DFT (r2SCAN) gives Br diffusion along the Σ5(310)[001] STGB in fcc Rh (remark: this method missed its lab check) a migration barrier of the pair of substitutional Br and a vacancy on Rh sites (along [001]) of 1.62 eV, a migration barrier of the pair of substitutional Br and a vacancy on Rh sites (along [1-30]) of 1.61 eV, a migration barrier of the Br interstitial or interstitialcy (along [001]) of 0.92 eV and a migration barrier of the Br interstitial or interstitialcy (along [1-30]) of 0.93 eV.